First-principles data

[r2SCAN+rVV10] Te-alloyed anatase TiO₂ with 1 Te on the Ti sublattice per 16 formula units, stress-free, space group C2, the ideal anatase cell's axes a ≤ b (remark: this method missed its lab check; functionals give different space groups; the gap is narrow, which makes responses unsure): soft-mode fraction of the ionic dielectric constant along a = 0.17, soft-mode fraction of the ionic dielectric constant along b = 0.17, soft-mode dielectric strength normalised to the sum over all polar phonons (E ∥ c) = 0.11